Simulation summary

crystal; case; functional; shortest Os–H bond length (central atom to ligand) [Å]; maximum Os–H distance (central atom to ligand) [Å]; minimum bond angle θ(H–Os–H) [°]; largest H–Os–H bond angle [°]
gaseous OsH4⁻; doublet, anion of: osmium tetrahydride; ωB97X-D3(BJ); 1.614; 1.696; 83; 132